Simulation summary

compound, space group, system, method, remark, result
"fluorinated α-Al2O3(0001), with 15.3 bridging F per nm²", -, "recoil ejection of AlF from the surface, kick along the outward normal to the group AlF as a whole with ligands that it shared with its neighbours, which has 3 Al-O, 2 Al-F and 1 F-Al bonds to the surface and whose Al lies 0.84 Å below the highest atom, 1.37 nm² cell at 0 K, one trajectory after a recoil of 7.416 eV", r²SCAN molecular dynamics, "may be off, as the trajectory didn't conserve energy well", ΔE_pot at 9.66 fs 1.84 eV; ΔE_pot at 23.48 fs 3.45 eV; ΔE_pot at 39.44 fs 4.21 eV; ΔE_pot at 59.3 fs 4.97 eV; ΔE_pot at 77.01 fs 5.13 eV; ΔE_pot at 106.74 fs 5.21 eV
interstitial H in amorphous In-Ga-Zn-O with an In:Ga:Zn atomic ratio of 2:2:1, -, "Fermi level at the conduction band minimum, against ½H2", DD-PBE0, a learned potential made the glass; not checked against measurements, "standard deviation across samples of the minimum formation energy over all sites, charge +1 0.18 eV; sample-to-sample standard deviation of the defect formation energy at the lowest-energy site (q = -1, only hydride configurations counted at q = -1) 0.25 eV"
indium gallium zinc oxide, P2/m, "zinc antisite on the gallium site adjacent to a zinc antisite on the gallium site (Zn(Ga)–Zn(Ga)), Ga and Zn ordered in rows, charge +1, spin 3/2, about Cs symmetry", HSE06, -, total gallium spin population -0.02 electrons; total indium spin population -0.01 electrons; total oxygen spin population 3.00 electrons; total zinc spin population 0.03 electrons
electron-impact fragmentation of SiHBrI gas into the cation SiBrI⁺ and the atomic anion H⁻, -, -, r²SCAN-D4//ωB97X-D3(BJ), not checked against measurements, thermodynamic threshold (T = 0 K) 10.28 eV
"silicon (001) (clean, 2x1 reconstruction)", -, "band of the Ge-H stretch of GeH bonded to three Si (one mode per cell) at the reacting site after the step PH3(g) → PH2* + H* (at the two atoms of one dimer (bare Si and bare Ge)), 2.4 nm² cell", rev-vdW-DF2, the product may have lower forms, vibrational frequency in the harmonic approximation 1985 cm^-1
gaseous ZnBr, -, name: zinc monobromide, binary-encounter-Bethe (BEB) theory on Hartree-Fock orbitals with an ωB97M-V threshold, not checked against measurements, maximum total electron-impact ionization cross section 7.36 Å²; peak position of the electron-impact ionization cross section 62 eV
the aqueous cleavage of the B-O bond of BF2-OSi(OH)3 (a cluster model of borosilicate glass) by H3PO4, -, "3 further explicit waters, etchant at 1 mol/L, associative path", r²SCAN-D4/SMD//B3LYP-D4, this method missed its lab check, "relative Gibbs energy of the pre-reactive complex (25 °C, separated reactants as zero) 0.8 kJ mol⁻¹; ΔG of the first intermediate (adduct) vs. separated reactants at 25 °C -40.4 kJ mol⁻¹; Gibbs free energy of the second intermediate (adduct) relative to the separated reactants at 25 °C -22.8 kJ mol⁻¹; ΔG of the product complex vs. separated reactants (25 °C) -31.9 kJ mol⁻¹"
Ba substituting for Al at the 180° domain wall on (10-10) in wurtzite AlN, -, "the zigzag inversion boundary IDB*, charge -1, one defect per 93 Å² of wall, wall moving held flat", LDA on r²SCAN+rVV10 geometries, "not checked against measurements; uncorrected for its images' field, which can attract the wall", "easier-direction activation barrier for a domain-wall step across the defect 3.664 eV; Ea for the wall step through the defect, harder direction 3.791 eV; highest overall energy barrier for domain-wall motion past the defect in the easier direction 3.898 eV; overall energy barrier for the domain wall to pass the defect, harder direction 3.995 eV"
the aqueous equilibrium [Si(OH)4] + C3H4O4 ⇌ [Si(C3H3O4)(OH)3] + H2O, -, "ligand, in any protonation state: malonate", r²SCAN-D4/SMD//B3LYP-D4 with no outer waters, "not checked against measurements, and ωB97M-V/SMD's mean absolute error on binding constants is 8.1 log units", logarithm of the equilibrium constant (log_10 K) at 25 °C -4.4
cubic aluminium arsenide, -, "lithium dopant on an aluminum site (Li(Al)), charge -2, no free-carrier scattering", PBEsol (partly with r²SCAN force constants) + T-matrix and Boltzmann transport, the same calculation in r2SCAN missed its lab check on dopants that give free carriers; the defect's scattering is probably a little low; the change in the bonds probably reaches beyond the atoms calculated, "κL at room temperature with 1 × 10¹⁷ defects/cm³ 70.4 W m-1 K-1; phononic thermal conductivity at room temperature with 1 × 10¹⁸ defects per cubic centimeter 69.0 W m-1 K-1; lattice thermal conductivity (LTC) with 1 × 10^19 defects/cm^3 at room temperature 58.9 W m-1 K-1; kph (300 K, defect conc. 1e20 cm⁻³) 31.2 W m-1 K-1; lattice part of the thermal conductivity at room temperature with 1 × 10²¹ defects per cm³ 11.5 W m-1 K-1"
isolated slab with 8 metal-atom layers built from bulk P42/nmc ZrO2 in the (110) orientation, -, "indexed on a 3.6 × 3.6 × 5.2 Å cell, in-plane lattice relaxed, with areas as cut, bare", PBEsol on r²SCAN+rVV10 geometries, not checked against measurements, surface energy (mean of both faces) 1.60 J/m²; energy with respect to the bulk monoclinic (P21/c) phase 409.7 meV per cation; E(parent bulk) − E(monoclinic P21/c bulk) 78.7 meV per cation; absolute value of the vacuum-level discontinuity across the film 0.01 eV
single Fe atom on suspended 1H-MoS2 monolayer with a 21.8° 5-7 tilt grain boundary having S-S bonds, -, -, rev-vdW-DF2 on r²SCAN+rVV10 geometries, not checked against measurements; leaving the opening costs more, "permeation barrier across the sheet, referenced to the lowest-energy site 1.10 eV"
the aqueous oxidation of the Ge-Si bond of Ge(SiH3)(OH)2-SiH3 (a cluster model of SiGe) by H2O2 with HF, -, "3 further explicit waters, etchant at 1 mol/L, its parts already together, multistep oxidation", PBE0-D3(BJ)/SMD//B3LYP-D4, this method missed its lab check; the change with temperature is unreliable; ωB97M-V's barriers for Ge and SiGe are far above those from measured etch rates, log10 of the Eyring rate constant per bond (s⁻¹) at 80 °C and 1 M preassociated etchant 2.9
wurtzite-structured Al0.67Sc0.33N(0001) thin film with boron-terminated ZrB2(0001) top and bottom electrodes shorted together, -, "8 cation planes thick, ordered alloy with zigzag chains of the rarer cation, AlB2-type ZrB2 strained to fit the film, abrupt single-domain model", PBEsol on r²SCAN+rVV10 geometries, the same calculation in r2SCAN+rVV10 missed its lab check; includes any change in the interface's bonding, change in electron Schottky barrier height on polarization reversal (P away from minus toward the electrode) -1.03 eV
4H-carborundum, P6_3mc, "oxygen dopant on a carbon site (O(C)), 4H polytype, charge +1, spin 1/2, on the hexagonal site of C, about Cs symmetry, nucleus: Si with 4 C at 1.87 to 1.89 Å, 2.89 Å from the atom with the most spin", DD-PBE0 on HSE06 geometries, the isotropic part lacks core polarization, A_iso(²⁹Si) -21.1 MHz; ²⁹Si anisotropic HFCC A_aniso (A∥ = A_iso + 2A_aniso) -1.82 MHz
amorphous oxide with a metal composition of In:Ga:Zn = 1:4:1, -, "In atom (bonded to 5 O; 3.41 Å from the defect) at an O vacancy (charge +2; the missing O was bonded to 2 In and 1 Ga; nearest metals Ga at 2.2 Å, In at 2.5 Å, In at 2.6 Å, Ga at 3.1 Å and In at 3.4 Å)", LAK on r²SCAN geometries, "such values missed their lab check, which had only other elements; a learned potential made the glass; the sign means little, as η is near 1", ¹¹⁵In nuclear quadrupole coupling constant (C_Q) -162 MHz